First-principles data

acetylacetone (enol) adsorbed on AlN(0001), with three F for every four top Al atoms, adsorbed as the whole molecule, 1.00 per square nanometre by r²SCAN+rVV10 (remark: the slab has an unscreened polarization field; a bond of the surface opens) → length of the shortest adsorbate-to-surface O-Al bond 1.77 Å, shortest O-H···F hydrogen bond length, from adsorbate H to acceptor F 1.46 Å, largest change in d(C–O) from the free to the adsorbed molecule 0.056 Å, largest change in d(C–C) from the free to the adsorbed molecule -0.030 Å